Relaxed structures from a DFT study of MoO2(acac)2 adsorbed on Mo(321) precovered with 16.2 B per nm²

They can include metastable forms and reference structures, such as a clean host or a free molecule. Learned potentials proposed many of the starting structures, and made any amorphous part.

A slab (B27Mo99), relaxed in rev-vdW-DF2 with the first 45 atoms held:
126
Lattice="13.6343 0 0 -5.9991 12.2436 0 0 0 25" pbc="T T F"
Mo 0 0 6
Mo 2.363 1.36 6
Mo 4.727 2.721 6
Mo 7.09 4.081 6
Mo 9.453 5.442 6
Mo -1.818 6.802 6
Mo 0.545 8.162 6
Mo 2.909 9.523 6
Mo 5.272 10.883 6
Mo 9.271 0.291 6.841
Mo 11.635 1.652 6.841
Mo 0.364 3.012 6.841
Mo 2.727 4.373 6.841
Mo 5.09 5.733 6.841
Mo 7.453 7.093 6.841
Mo -3.818 8.454 6.841
Mo -1.454 9.814 6.841
Mo 0.909 11.175 6.841
Mo 4.908 0.583 7.683
Mo 7.272 1.943 7.683
Mo 9.635 3.304 7.683
Mo -1.636 4.664 7.683
Mo 0.727 6.025 7.683
Mo 3.09 7.385 7.683
Mo 5.454 8.745 7.683
Mo 7.817 10.106 7.683
Mo -3.454 11.466 7.683
Mo 0.545 0.875 8.525
Mo 2.909 2.235 8.525
Mo 5.272 3.595 8.525
Mo 7.635 4.956 8.525
Mo 9.998 6.316 8.525
Mo -1.272 7.677 8.525
Mo 1.091 9.037 8.525
Mo 3.454 10.397 8.525
Mo 5.817 11.758 8.525
Mo 9.817 1.166 9.366
Mo 12.18 2.526 9.366
Mo 0.909 3.887 9.366
Mo 3.272 5.247 9.366
Mo 5.636 6.608 9.366
Mo 7.999 7.968 9.366
Mo -3.272 9.328 9.366
Mo -0.909 10.689 9.366
Mo 1.454 12.049 9.366
Mo 3.091 0.101 10.2
Mo 5.477 1.447 10.219
Mo 7.815 2.824 10.22
Mo 10.187 4.197 10.211
Mo -1.077 5.56 10.223
Mo 1.276 6.92 10.224
Mo 3.658 8.275 10.201
Mo 5.999 9.601 10.153
Mo -5.255 10.974 10.159
Mo 12.367 0.444 11.012
Mo 3.446 3.09 10.972
Mo -3.077 7.2 11.043
Mo 1.092 1.772 11.067
Mo 5.836 4.492 11.075
Mo 8.187 5.839 11.073
Mo -0.699 8.589 11.117
Mo 1.679 9.95 11.096
Mo 4.016 11.317 11.072
Mo 10.369 2.074 11.895
Mo -0.901 3.46 11.899
Mo 1.479 4.751 11.902
Mo 3.837 6.14 11.926
Mo 6.2 7.467 11.928
Mo 8.584 8.831 11.919
Mo -2.711 10.204 11.892
Mo -0.367 11.573 11.934
Mo 8.034 0.684 11.951
Mo 6.587 10.488 12.518
Mo 8.431 3.704 12.737
Mo 10.796 5.109 12.744
Mo 1.954 7.824 12.723
Mo -4.738 11.849 12.675
Mo 3.633 0.952 12.778
Mo 6.048 2.351 12.769
Mo -0.416 6.435 12.817
Mo 4.303 9.206 12.764
Mo 3.887 3.758 13.317
Mo 12.825 1.301 13.518
Mo -2.584 8.027 13.534
Mo 2.182 10.82 13.624
Mo 4.643 12.112 13.615
Mo 1.489 2.514 13.676
Mo 8.625 6.579 13.668
Mo -0.067 9.352 13.707
Mo 6.164 5.247 13.773
Mo 8.44 1.52 14.342
Mo 10.796 2.796 14.328
Mo -0.446 4.252 14.325
Mo 6.714 8.245 14.326
Mo 6.026 0.055 14.383
Mo 2.08 5.442 14.448
Mo 8.722 9.834 14.443
Mo -2.332 10.847 14.372
Mo 4.254 6.932 14.469
B 0.713 7.219 14.606
B 6.957 11.54 14.559
B 4.791 1.935 14.749
B 7.127 3.429 14.725
B 5.688 10.341 14.681
B 2.287 0.53 14.802
B 8.023 4.77 14.804
B 9.624 4.773 14.807
B 0.713 0.085 14.864
B -1.631 6.242 14.886
B 3.137 8.985 14.9
B 3.973 10.425 14.898
B 5.426 3.514 15.043
B 2.213 7.639 15.046
B 10.314 6.329 15.144
B -0.78 7.677 15.14
B 3.921 0.576 15.201
B 3.094 2.031 15.207
B 6.399 2.066 15.243
B 11.217 4.799 15.205
B 4.834 8.973 15.157
B 4.23 4.795 15.286
B 2.745 3.638 15.387
B 9.507 7.836 15.367
B -1.526 9.125 15.423
B -3.165 9.185 15.593
B -2.373 7.647 15.804

A slab (B27Mo99), relaxed in rev-vdW-DF2 with the first 45 atoms held:
126
Lattice="13.6343 0 0 -5.9991 12.2436 0 0 0 25" pbc="T T F"
Mo 0 0 6
Mo 2.363 1.36 6
Mo 4.727 2.721 6
Mo 7.09 4.081 6
Mo 9.453 5.442 6
Mo -1.818 6.802 6
Mo 0.545 8.162 6
Mo 2.909 9.523 6
Mo 5.272 10.883 6
Mo 9.271 0.291 6.841
Mo 11.635 1.652 6.841
Mo 0.364 3.012 6.841
Mo 2.727 4.373 6.841
Mo 5.09 5.733 6.841
Mo 7.453 7.093 6.841
Mo -3.818 8.454 6.841
Mo -1.454 9.814 6.841
Mo 0.909 11.175 6.841
Mo 4.908 0.583 7.683
Mo 7.272 1.943 7.683
Mo 9.635 3.304 7.683
Mo -1.636 4.664 7.683
Mo 0.727 6.025 7.683
Mo 3.09 7.385 7.683
Mo 5.454 8.745 7.683
Mo 7.817 10.106 7.683
Mo -3.454 11.466 7.683
Mo 0.545 0.875 8.525
Mo 2.909 2.235 8.525
Mo 5.272 3.595 8.525
Mo 7.635 4.956 8.525
Mo 9.998 6.316 8.525
Mo -1.272 7.677 8.525
Mo 1.091 9.037 8.525
Mo 3.454 10.397 8.525
Mo 5.817 11.758 8.525
Mo 9.817 1.166 9.366
Mo 12.18 2.526 9.366
Mo 0.909 3.887 9.366
Mo 3.272 5.247 9.366
Mo 5.636 6.608 9.366
Mo 7.999 7.968 9.366
Mo -3.272 9.328 9.366
Mo -0.909 10.689 9.366
Mo 1.454 12.049 9.366
Mo 3.082 0.104 10.223
Mo 5.442 1.461 10.216
Mo 7.801 2.827 10.197
Mo 10.175 4.202 10.214
Mo -1.084 5.56 10.196
Mo 1.295 6.918 10.189
Mo 3.637 8.271 10.197
Mo 5.99 9.599 10.154
Mo -5.255 10.971 10.177
Mo 12.366 0.429 10.961
Mo 1.118 1.741 11.053
Mo 3.472 3.113 11.111
Mo 5.832 4.469 11.111
Mo 8.203 5.847 11.083
Mo -3.079 7.208 11.077
Mo -0.702 8.587 11.075
Mo 1.66 9.951 11.09
Mo 3.996 11.32 11.051
Mo 8.014 0.707 11.91
Mo 10.345 2.097 11.881
Mo -0.91 3.463 11.876
Mo 1.471 4.762 11.919
Mo 3.838 6.133 11.914
Mo 6.206 7.447 11.862
Mo 8.569 8.841 11.902
Mo -2.741 10.212 11.933
Mo -0.357 11.582 11.932
Mo 6.586 10.497 12.528
Mo -0.395 6.477 12.703
Mo 1.956 7.832 12.745
Mo 4.284 9.191 12.738
Mo 3.655 0.923 12.8
Mo 6.071 2.306 12.786
Mo 8.464 3.72 12.766
Mo 10.857 5.13 12.794
Mo -4.777 11.876 12.823
Mo 12.761 1.245 13.358
Mo 4.6 12.117 13.529
Mo 1.492 2.556 13.646
Mo -0.264 9.368 13.624
Mo 3.848 3.854 13.669
Mo 6.214 5.234 13.653
Mo 8.585 6.575 13.683
Mo -2.623 7.976 13.654
Mo 2.161 10.771 13.651
Mo 6.607 8.327 14.297
Mo 8.401 1.333 14.361
Mo 10.799 2.761 14.407
Mo 1.914 5.537 14.356
Mo 4.316 6.95 14.353
Mo -4.687 9.604 14.384
Mo -2.401 10.799 14.403
Mo -0.064 12.186 14.413
Mo -0.469 4.084 14.473
B 7.107 11.427 14.481
B -1.611 6.117 14.66
B 5.698 10.444 14.732
B 2.255 0.573 14.816
B 4.788 1.95 14.836
B 7.224 3.344 14.755
B 9.625 4.763 14.783
B -0.864 7.595 14.843
B 0.772 7.571 14.819
B 3.141 2.037 14.887
B 5.588 3.426 14.905
B 7.992 4.806 14.891
B 1.528 9.045 14.893
B 3.19 9.043 14.881
B 4.01 10.519 14.904
B 0.539 0.526 14.963
B 3.885 0.559 15.221
B 6.415 1.953 15.178
B -0.167 2.092 15.23
B 8.83 3.347 15.178
B -0.031 6.156 15.172
B 10.395 6.271 15.157
B 2.378 7.592 15.194
B 4.83 9.069 15.225
B 11.211 4.792 15.272
B 9.725 7.76 15.457
B 8.149 7.901 15.606

A slab (B27Mo99), relaxed in rev-vdW-DF2 with the first 45 atoms held:
126
Lattice="13.6343 0 0 -5.9991 12.2436 0 0 0 25" pbc="T T F"
Mo 0 0 6
Mo 2.363 1.36 6
Mo 4.727 2.721 6
Mo 7.09 4.081 6
Mo 9.453 5.442 6
Mo -1.818 6.802 6
Mo 0.545 8.162 6
Mo 2.909 9.523 6
Mo 5.272 10.883 6
Mo 9.271 0.291 6.841
Mo 11.635 1.652 6.841
Mo 0.364 3.012 6.841
Mo 2.727 4.373 6.841
Mo 5.09 5.733 6.841
Mo 7.453 7.093 6.841
Mo -3.818 8.454 6.841
Mo -1.454 9.814 6.841
Mo 0.909 11.175 6.841
Mo 4.908 0.583 7.683
Mo 7.272 1.943 7.683
Mo 9.635 3.304 7.683
Mo -1.636 4.664 7.683
Mo 0.727 6.025 7.683
Mo 3.09 7.385 7.683
Mo 5.454 8.745 7.683
Mo 7.817 10.106 7.683
Mo -3.454 11.466 7.683
Mo 0.545 0.875 8.525
Mo 2.909 2.235 8.525
Mo 5.272 3.595 8.525
Mo 7.635 4.956 8.525
Mo 9.998 6.316 8.525
Mo -1.272 7.677 8.525
Mo 1.091 9.037 8.525
Mo 3.454 10.397 8.525
Mo 5.817 11.758 8.525
Mo 9.817 1.166 9.366
Mo 12.18 2.526 9.366
Mo 0.909 3.887 9.366
Mo 3.272 5.247 9.366
Mo 5.636 6.608 9.366
Mo 7.999 7.968 9.366
Mo -3.272 9.328 9.366
Mo -0.909 10.689 9.366
Mo 1.454 12.049 9.366
Mo 3.093 0.099 10.182
Mo 5.472 1.458 10.213
Mo 7.818 2.832 10.227
Mo 10.186 4.196 10.228
Mo -1.083 5.559 10.227
Mo 1.268 6.913 10.21
Mo 3.652 8.277 10.176
Mo 6.015 9.612 10.178
Mo -5.258 10.968 10.165
Mo 1.077 1.773 11.048
Mo 3.448 3.088 10.954
Mo 12.372 0.426 11.056
Mo 5.851 4.496 11.073
Mo 8.198 5.839 11.106
Mo -3.075 7.19 11.059
Mo -0.695 8.59 11.111
Mo 1.663 9.967 11.057
Mo 4.019 11.328 11.067
Mo 8.033 0.719 11.94
Mo 10.394 2.056 11.914
Mo -0.912 3.449 11.914
Mo 1.459 4.766 11.885
Mo 3.834 6.143 11.892
Mo 6.202 7.47 11.939
Mo 8.585 8.806 11.938
Mo -2.701 10.181 11.895
Mo -0.395 11.602 11.917
Mo 6.587 10.477 12.597
Mo -4.69 11.825 12.62
Mo 1.979 7.862 12.694
Mo 4.294 9.223 12.711
Mo 3.606 0.934 12.762
Mo 6.029 2.366 12.791
Mo 8.442 3.719 12.776
Mo 10.826 5.1 12.784
Mo -0.388 6.455 12.815
Mo 3.904 3.787 13.28
Mo 1.527 2.579 13.545
Mo 2.109 10.877 13.536
Mo 12.914 1.187 13.618
Mo -2.542 8.005 13.567
Mo -0.05 9.386 13.692
Mo 4.63 12.079 13.667
Mo 6.157 5.283 13.791
Mo 8.617 6.608 13.759
Mo 8.401 1.528 14.348
Mo 10.812 2.724 14.331
Mo 6.593 8.307 14.345
Mo 5.962 0.063 14.39
Mo -0.468 4.152 14.431
Mo 2.048 5.441 14.424
Mo 4.214 6.86 14.389
Mo 8.764 9.722 14.45
Mo -2.354 10.818 14.385
B 2.908 8.906 14.545
B 0.986 7.474 14.611
B 2.159 0.509 14.693
B 7.086 3.433 14.746
B 4.717 1.929 14.769
B 9.614 4.738 14.81
B 8.006 4.769 14.838
B 5.449 10.292 14.818
B 3.763 10.357 14.83
B 6.778 11.34 14.765
B -5.353 11.968 14.837
B -1.534 6.143 14.928
B 5.373 3.511 15.043
B -0.662 7.674 15.14
B 4.547 8.891 15.13
B 3.826 0.558 15.169
B 2.967 1.985 15.199
B 6.338 2.069 15.246
B 11.189 4.71 15.233
B 0.156 6.157 15.193
B 10.393 6.283 15.202
B 2.7 3.607 15.334
B 4.159 4.778 15.275
B 9.592 7.785 15.421
B -1.474 9.097 15.447
B -3.113 9.157 15.634
B -2.335 7.644 15.835

A slab (B27C10H14Mo100O6, net moment 0.7 μB), relaxed in rev-vdW-DF2 with the first 45 atoms held:
157
Lattice="13.6343 0 0 -5.9991 12.2436 0 0 0 27.5" pbc="T T F"
Mo 0 0 6
Mo 2.363 1.36 6
Mo 4.727 2.721 6
Mo 7.09 4.081 6
Mo 9.453 5.442 6
Mo -1.818 6.802 6
Mo 0.545 8.162 6
Mo 2.909 9.523 6
Mo 5.272 10.883 6
Mo 9.271 0.291 6.841
Mo 11.635 1.652 6.841
Mo 0.364 3.012 6.841
Mo 2.727 4.373 6.841
Mo 5.09 5.733 6.841
Mo 7.453 7.093 6.841
Mo -3.818 8.454 6.841
Mo -1.454 9.814 6.841
Mo 0.909 11.175 6.841
Mo 4.908 0.583 7.683
Mo 7.272 1.943 7.683
Mo 9.635 3.304 7.683
Mo -1.636 4.664 7.683
Mo 0.727 6.025 7.683
Mo 3.09 7.385 7.683
Mo 5.454 8.745 7.683
Mo 7.817 10.106 7.683
Mo -3.454 11.466 7.683
Mo 0.545 0.875 8.525
Mo 2.909 2.235 8.525
Mo 5.272 3.595 8.525
Mo 7.635 4.956 8.525
Mo 9.998 6.316 8.525
Mo -1.272 7.677 8.525
Mo 1.091 9.037 8.525
Mo 3.454 10.397 8.525
Mo 5.817 11.758 8.525
Mo 9.817 1.166 9.366
Mo 12.18 2.526 9.366
Mo 0.909 3.887 9.366
Mo 3.272 5.247 9.366
Mo 5.636 6.608 9.366
Mo 7.999 7.968 9.366
Mo -3.272 9.328 9.366
Mo -0.909 10.689 9.366
Mo 1.454 12.049 9.366
Mo 3.093 0.096 10.173
Mo 5.467 1.464 10.214
Mo 7.822 2.829 10.235
Mo -1.085 5.552 10.233
Mo 1.265 6.917 10.187
Mo 3.657 8.285 10.163
Mo 6.003 9.611 10.19
Mo -5.271 10.963 10.164
Mo 10.194 4.185 10.252
Mo 12.383 0.427 11.047
Mo 1.064 1.765 11.025
Mo 3.451 3.095 10.953
Mo 1.646 9.973 11.043
Mo 5.853 4.496 11.075
Mo 8.2 5.835 11.117
Mo -3.079 7.186 11.058
Mo -0.711 8.585 11.112
Mo 4.017 11.323 11.077
Mo 8.014 0.736 11.925
Mo 10.402 2.035 11.911
Mo 1.452 4.788 11.853
Mo 3.836 6.141 11.869
Mo 6.181 7.486 11.942
Mo 8.577 8.8 11.921
Mo -2.702 10.178 11.9
Mo -0.407 11.6 11.917
Mo -0.896 3.444 11.973
Mo 1.946 7.841 12.613
Mo 6.566 10.49 12.626
Mo -4.683 11.822 12.584
Mo 3.608 0.943 12.739
Mo 4.203 9.201 12.733
Mo 6.029 2.366 12.804
Mo 8.455 3.705 12.81
Mo 10.877 5.109 12.819
Mo -0.362 6.481 12.814
Mo 3.9 3.812 13.294
Mo 1.57 2.614 13.451
Mo 2.062 10.923 13.518
Mo -2.523 8.009 13.57
Mo 4.619 12.05 13.607
Mo 8.591 6.635 13.743
Mo -0.021 9.403 13.726
Mo 13.024 1.13 13.771
Mo 6.155 5.293 13.782
Mo 10.853 2.764 14.348
Mo 5.919 0.078 14.402
Mo 2.035 5.44 14.382
Mo 4.183 6.859 14.363
Mo 6.522 8.372 14.365
Mo 8.784 9.633 14.406
Mo -2.423 10.839 14.399
Mo 8.326 1.525 14.504
B 2.05 0.583 14.628
B 2.711 8.894 14.573
B 4.669 1.954 14.748
Mo -0.446 4.106 14.682
B 9.6 4.762 14.729
B 1.081 7.546 14.664
B 7.072 3.451 14.778
B 7.992 4.803 14.84
B 3.657 10.353 14.825
B 6.797 11.061 14.818
B -5.342 11.784 14.792
B -1.506 6.147 14.926
B 5.329 10.274 14.871
B 5.344 3.531 15.07
B -0.639 7.693 15.138
B 4.409 8.878 15.137
B 3.759 0.592 15.156
B 2.895 2.008 15.214
B 0.193 6.183 15.189
B 10.402 6.285 15.155
B 6.286 2.088 15.273
B 2.615 3.618 15.331
B 11.159 4.74 15.286
B 4.141 4.793 15.288
B 9.616 7.767 15.424
B -1.468 9.117 15.439
O -1.034 2.289 15.489
B -3.102 9.147 15.644
B -2.31 7.643 15.828
O 9.775 1.821 15.853
Mo 11.242 2.62 17.016
H 8.145 6.073 17.198
O 12.114 0.776 17.44
H 6.983 10.697 17.539
O 10.18 4.26 17.66
C 13.298 0.549 17.88
H -4.948 11.139 17.901
H 1.564 4.566 17.961
O -0.866 3.409 18.116
C 8.972 4.337 18.113
C 7.633 11.35 18.133
C 0.606 1.544 18.204
C 8.404 5.718 18.212
C 0.306 2.9 18.345
H 1.608 1.215 18.474
O 10.115 1.775 18.496
C 8.24 3.217 18.523
H 8.068 0.03 18.618
H 9.164 6.406 18.61
C 8.865 1.991 18.75
H 7.2 3.347 18.819
C 1.34 3.883 18.798
H 7.501 5.747 18.833
H 2.27 3.392 19.107
H 7.467 11.135 19.202
C 8.138 0.836 19.366
H 0.939 4.492 19.621
H 7.128 1.111 19.693
H 8.714 0.44 20.215

A slab (B27C10H14Mo100O6, net moment 1.6 μB), relaxed in rev-vdW-DF2 with the first 45 atoms held:
157
Lattice="13.6343 0 0 -5.9991 12.2436 0 0 0 27.5" pbc="T T F"
Mo 0 0 6
Mo 2.363 1.36 6
Mo 4.727 2.721 6
Mo 7.09 4.081 6
Mo 9.453 5.442 6
Mo -1.818 6.802 6
Mo 0.545 8.162 6
Mo 2.909 9.523 6
Mo 5.272 10.883 6
Mo 9.271 0.291 6.841
Mo 11.635 1.652 6.841
Mo 0.364 3.012 6.841
Mo 2.727 4.373 6.841
Mo 5.09 5.733 6.841
Mo 7.453 7.093 6.841
Mo -3.818 8.454 6.841
Mo -1.454 9.814 6.841
Mo 0.909 11.175 6.841
Mo 4.908 0.583 7.683
Mo 7.272 1.943 7.683
Mo 9.635 3.304 7.683
Mo -1.636 4.664 7.683
Mo 0.727 6.025 7.683
Mo 3.09 7.385 7.683
Mo 5.454 8.745 7.683
Mo 7.817 10.106 7.683
Mo -3.454 11.466 7.683
Mo 0.545 0.875 8.525
Mo 2.909 2.235 8.525
Mo 5.272 3.595 8.525
Mo 7.635 4.956 8.525
Mo 9.998 6.316 8.525
Mo -1.272 7.677 8.525
Mo 1.091 9.037 8.525
Mo 3.454 10.397 8.525
Mo 5.817 11.758 8.525
Mo 9.817 1.166 9.366
Mo 12.18 2.526 9.366
Mo 0.909 3.887 9.366
Mo 3.272 5.247 9.366
Mo 5.636 6.608 9.366
Mo 7.999 7.968 9.366
Mo -3.272 9.328 9.366
Mo -0.909 10.689 9.366
Mo 1.454 12.049 9.366
Mo 3.098 0.098 10.171
Mo 5.477 1.461 10.215
Mo 7.826 2.83 10.232
Mo 10.197 4.183 10.247
Mo -1.085 5.547 10.234
Mo 1.264 6.919 10.188
Mo 3.659 8.284 10.165
Mo 6.004 9.615 10.194
Mo -5.271 10.963 10.162
Mo 3.452 3.095 10.947
Mo 1.065 1.764 11.027
Mo 1.653 9.979 11.05
Mo 12.374 0.426 11.079
Mo 5.859 4.499 11.065
Mo 8.199 5.838 11.111
Mo -3.075 7.188 11.05
Mo -0.706 8.584 11.108
Mo 4.021 11.326 11.065
Mo 10.415 2.054 11.925
Mo 1.453 4.789 11.85
Mo 3.835 6.145 11.86
Mo 6.185 7.488 11.938
Mo 8.583 8.791 11.922
Mo -2.695 10.174 11.899
Mo -0.4 11.598 11.916
Mo 8.043 0.733 11.957
Mo -0.903 3.444 11.99
Mo 1.954 7.84 12.62
Mo 6.571 10.492 12.627
Mo -4.664 11.803 12.576
Mo 3.612 0.941 12.735
Mo 4.224 9.239 12.748
Mo 6.009 2.373 12.78
Mo 8.461 3.714 12.805
Mo 10.859 5.12 12.812
Mo -0.362 6.487 12.808
Mo 3.909 3.826 13.279
Mo 1.591 2.609 13.456
Mo 2.069 10.891 13.522
Mo -2.529 8.011 13.565
Mo -0.031 9.394 13.721
Mo -0.516 1.11 13.816
Mo 6.155 5.292 13.768
Mo 8.588 6.622 13.751
Mo 4.62 12.078 13.75
Mo 5.92 0.065 14.396
Mo 8.329 1.538 14.425
Mo 10.858 2.748 14.398
Mo 2.039 5.432 14.38
Mo 4.185 6.85 14.356
Mo 6.528 8.352 14.368
Mo 8.782 9.606 14.405
Mo -2.441 10.838 14.405
B 2.049 0.593 14.631
Mo -0.457 4.068 14.623
B 1.057 7.522 14.646
B 2.736 8.864 14.568
B 4.676 1.944 14.738
B 7.063 3.454 14.755
B 9.596 4.725 14.759
B 7.981 4.803 14.845
B 3.663 10.31 14.839
B 6.814 11.032 14.806
B -5.307 11.748 14.789
B -1.511 6.142 14.92
B 5.34 10.244 14.875
B 5.342 3.525 15.058
B -0.644 7.678 15.133
B 3.763 0.588 15.158
B 2.91 2.006 15.226
B 6.297 2.084 15.238
B 11.171 4.754 15.208
B 0.184 6.154 15.169
B 10.398 6.276 15.153
B 4.423 8.85 15.154
B 2.643 3.617 15.332
B 4.144 4.786 15.287
O 10.107 1.068 15.398
B 9.615 7.754 15.432
B -1.47 9.111 15.433
O -1.079 2.2 15.513
B -3.101 9.134 15.644
B -2.307 7.634 15.823
Mo 11.142 1.898 17.043
O 12.309 0.235 17.384
O 9.868 3.442 17.492
H 7.55 10.322 17.51
H 8.552 5.561 17.604
H 1.833 11.344 17.629
H 6.954 4.766 17.801
C 13.501 0.194 17.866
C 8.642 3.435 17.884
H -4.488 11.043 17.903
H 0.985 4.474 17.981
O 9.834 0.837 18.136
C 7.926 2.244 18.119
C 8.004 4.77 18.129
C 8.069 11.072 18.117
C 8.545 1.002 18.242
C 0.61 1.337 18.227
O -1.196 2.887 18.221
H 6.857 2.315 18.315
C 0.067 2.607 18.399
H 1.658 1.193 18.488
C 1.771 11.996 18.518
H 0.715 12.204 18.729
C 0.909 3.768 18.826
H 1.922 3.461 19.112
H 8.015 4.99 19.21
H 7.929 10.821 19.183
H 2.223 11.445 19.355
H 0.424 4.302 19.656

A slab (B27C10H14Mo100O6, net moment 1.1 μB), relaxed in rev-vdW-DF2 with the first 45 atoms held:
157
Lattice="13.6343 0 0 -5.9991 12.2436 0 0 0 27.5" pbc="T T F"
Mo 0 0 6
Mo 2.363 1.36 6
Mo 4.727 2.721 6
Mo 7.09 4.081 6
Mo 9.453 5.442 6
Mo -1.818 6.802 6
Mo 0.545 8.162 6
Mo 2.909 9.523 6
Mo 5.272 10.883 6
Mo 9.271 0.291 6.841
Mo 11.635 1.652 6.841
Mo 0.364 3.012 6.841
Mo 2.727 4.373 6.841
Mo 5.09 5.733 6.841
Mo 7.453 7.093 6.841
Mo -3.818 8.454 6.841
Mo -1.454 9.814 6.841
Mo 0.909 11.175 6.841
Mo 4.908 0.583 7.683
Mo 7.272 1.943 7.683
Mo 9.635 3.304 7.683
Mo -1.636 4.664 7.683
Mo 0.727 6.025 7.683
Mo 3.09 7.385 7.683
Mo 5.454 8.745 7.683
Mo 7.817 10.106 7.683
Mo -3.454 11.466 7.683
Mo 0.545 0.875 8.525
Mo 2.909 2.235 8.525
Mo 5.272 3.595 8.525
Mo 7.635 4.956 8.525
Mo 9.998 6.316 8.525
Mo -1.272 7.677 8.525
Mo 1.091 9.037 8.525
Mo 3.454 10.397 8.525
Mo 5.817 11.758 8.525
Mo 9.817 1.166 9.366
Mo 12.18 2.526 9.366
Mo 0.909 3.887 9.366
Mo 3.272 5.247 9.366
Mo 5.636 6.608 9.366
Mo 7.999 7.968 9.366
Mo -3.272 9.328 9.366
Mo -0.909 10.689 9.366
Mo 1.454 12.049 9.366
Mo 3.096 0.096 10.159
Mo 5.464 1.461 10.213
Mo 7.82 2.829 10.241
Mo 10.178 4.183 10.241
Mo -1.082 5.555 10.224
Mo 1.267 6.908 10.183
Mo 3.668 8.28 10.161
Mo 6.002 9.623 10.226
Mo -5.291 10.963 10.177
Mo 3.447 3.082 10.946
Mo 1.08 1.77 11.016
Mo 1.656 9.963 11.03
Mo 12.362 0.425 11.086
Mo 5.867 4.504 11.078
Mo 8.191 5.836 11.123
Mo -3.072 7.184 11.057
Mo -0.702 8.585 11.098
Mo 4.017 11.314 11.07
Mo 8.009 0.729 11.916
Mo 10.386 2.06 11.944
Mo -0.92 3.433 11.928
Mo 1.45 4.767 11.858
Mo 3.835 6.131 11.864
Mo 8.566 8.798 11.92
Mo -2.703 10.169 11.876
Mo -0.407 11.596 11.91
Mo 6.188 7.504 11.97
Mo 1.947 7.818 12.581
Mo -4.656 11.827 12.572
Mo 3.606 0.936 12.749
Mo 6.603 10.559 12.746
Mo 6.024 2.36 12.811
Mo 10.826 5.113 12.767
Mo -0.363 6.464 12.825
Mo 4.217 9.201 12.768
Mo 8.472 3.687 12.852
Mo 3.907 3.812 13.264
Mo 1.535 2.583 13.513
Mo 2.068 10.907 13.508
Mo 12.96 1.228 13.627
Mo -2.483 7.989 13.569
Mo 0 9.39 13.703
Mo 4.5 12.072 13.664
Mo 6.145 5.285 13.795
Mo 8.607 6.641 13.77
Mo 5.927 0.068 14.406
Mo -0.452 4.178 14.424
Mo 2.059 5.405 14.396
Mo 4.165 6.826 14.367
Mo 6.486 8.289 14.442
Mo 8.857 9.587 14.381
Mo -2.354 10.805 14.356
Mo 8.245 1.485 14.509
Mo 10.811 2.726 14.503
B 2.034 0.485 14.583
B 2.665 8.854 14.575
B -5.611 11.698 14.583
B 1.152 7.556 14.678
B 4.635 1.919 14.76
B 7.048 3.446 14.786
B 9.613 4.751 14.754
B 5.314 10.19 14.809
B 3.644 10.317 14.847
B 7.99 4.797 14.853
B -1.473 6.172 14.98
B 6.967 10.465 15.033
O 11.553 0.909 15.131
B 5.316 3.514 15.073
B 4.352 8.828 15.148
B 3.736 0.53 15.162
B 2.857 1.925 15.218
B 11.202 4.754 15.166
B 0.238 6.199 15.176
B 10.428 6.292 15.162
B -0.587 7.703 15.152
B 6.241 2.088 15.289
B 2.7 3.564 15.314
B 4.121 4.753 15.3
B 9.656 7.764 15.446
B -1.422 9.117 15.442
B -3.053 9.141 15.643
B -2.264 7.638 15.834
O 9.492 2.037 15.985
Mo 11.005 1.494 17.061
O -1.116 2.85 17.261
H 2 10.325 17.273
O 3.755 12.136 17.349
H 0.59 4.948 17.43
H -5.252 10.731 17.712
O 12.404 0.257 17.81
H 1.335 3.441 17.941
C 3.947 10.979 17.881
C 2.711 10.154 18.093
C 0.578 4.186 18.231
H 2.944 9.084 18.169
C 6.378 11.259 18.197
C -0.767 3.544 18.301
C 5.212 10.5 18.266
H 5.285 9.474 18.622
C 7.712 10.702 18.586
O 10.346 2.177 18.823
H 7.636 9.669 18.945
H 2.225 10.477 19.029
H 0.859 4.657 19.181
C -1.595 3.729 19.42
H -5.468 11.335 19.364
C 10.815 3.094 19.618
H -1.246 4.411 20.194
H 8.982 3.811 20.435
C 9.941 3.408 20.794
H 9.714 2.484 21.347
H 10.406 4.136 21.469
